We ran PBE on TiSnSi2O8 (space group P3) (P3 order with 100% unlike pairs) and found that its V/N is 20.8 Å3/atom.